the reaction MoO2(acac)2* → MoO(acac)2* + O* on Mo(110) precovered with 1.7 acac per nm², 1.75 nm² cell, acac: acetylacetonate
functional: RPBE//rev-vdW-DF2
remark: the saddle has no imaginary mode on a rigid slab; the layer rearranges into a higher form than its reference, and a lower one may exist; the search may have missed a lower arrangement of the layer
activation barrier from the adsorbed reactant: 1.12 eV
energy of the transition state relative to the gas-phase reactant: -0.08 eV
energy of the transition state less that on the clean surface, both relative to the gas: 2.20 eV

the reaction Al(CH3CH(CH2)CH3)3* → Al(CH3CH(CH2)CH3)2* + CH3CH(CH2)CH3* on Al-terminated RuAl(100) precovered with 1.9 acac per nm², 1.61 nm² cell, acac: acetylacetonate
functional: optB88-vdW//rev-vdW-DF2
remark: the same calculation in rev-vdW-DF2 missed its lab check on clean surfaces' barriers; the barrier may be too high, as the path starts above the reactants' lowest state; only an estimate, as no saddle converged
activation barrier from the adsorbed reactant: 1.04 eV

HCOOH* → HCOO* + H* on Ir(111) already carrying 2.9 × 10¹⁴ PF$_3$/cm², surface cell area 1.03 nm²
functional: RPBE//rev-vdW-DF2
activation barrier from the adsorbed reactant: 0.48 eV
reverse activation barrier from the separately adsorbed products: 0.80 eV
energy of the transition state less that on the clean surface, both relative to the gas: 0.13 eV

Rh(CH$_2$CHCH$_2$)(CO)$_2$* → Rh(CH$_2$CHCH$_2$)(CO)* + CO* on Rh(111) precovered with 7.9 O atoms/nm², surface cell area 1.01 nm²
functional: RPBE//rev-vdW-DF2
remark: the layer rearranges into a higher form than its reference, and a lower one may exist; the saddle has no imaginary mode on a rigid slab; the search may have missed a lower arrangement of the layer
activation barrier from the adsorbed reactant: 0.45 eV

breakup of surface-bound HCOOH into adsorbed HCO and OH fragments on the (0001) face of ruthenium already carrying 4.9 C$_2$H$_5$ per square nanometer, surface cell area 1.02 nm²
functional: rev-vdW-DF2
remark: this method missed its lab check on clean surfaces' barriers; the layer has a lower arrangement that the search missed; the search may have missed a lower arrangement of the layer
activation barrier from the adsorbed reactant: 0.30 eV
reverse activation barrier from the separately adsorbed products: 0.61 eV
energy of the transition state less that on the clean surface, both relative to the gas: 0.19 eV

the reaction AlCpI2* → AlCpI* + I* on Al-terminated D023-ZrAl3(110)
functional: RPBE//rev-vdW-DF2
activation barrier from the adsorbed reactant: 0.05 eV
energy of the transition state relative to the gas-phase reactant: -1.04 eV

the reaction Ni(dmap)2* → Ni(CH3N(CH3)CH2C(CH3)O)(dmap)* + H* on Al/Ni-terminated NiAl(110) precovered with 1.8 CH3CH(CH2)CH3 per nm², 1.64 nm² cell, dmap: 1-dimethylamino-2-propoxide
functional: optB88-vdW//rev-vdW-DF2
remark: the same calculation in rev-vdW-DF2 missed its lab check on clean surfaces' barriers; the barrier may be far too high, as the path may not begin at the reactant's lowest pose
activation barrier from the adsorbed reactant: 1.65 eV
energy of the transition state less that on the clean surface, both relative to the gas: -0.12 eV

COOH* fragmentation step giving CO* + OH* on a HfN(100) slab with an Hf/N mixed termination
functional: RPBE//rev-vdW-DF2
activation barrier from the adsorbed reactant: 0.53 eV